monoclinic ordered In2S0.5SeTe1.5 (space group Cm), Br_Te (site 1 of 3), 1 in every 9 substituted
functional: r²SCAN+D3(BJ)
density of states within about 0.4 eV of the Fermi level: 0.117 states/eV per atom

beta-Cr2N (space group P-31m)
functional: optB88-vdW
density of states within about 0.4 eV of the Fermi level: 1.116 states/eV per atom

trigonal NaSr2Ta3O9 (space group P-3m1), neutral Na_Ta (site 1 of 2), relative to the pure elements, supercell of 45 atoms
functional: PBEsol
formation energy: 0.63 eV

In5GaTeSe5, neutral In vacancy (site 3 of 5) in a sheet, 36-atom cell, from the pure elements
functional: r²SCAN+SOC
remark: doubtful: it includes the strain energy of another functional's geometry
formation energy: 2.74 eV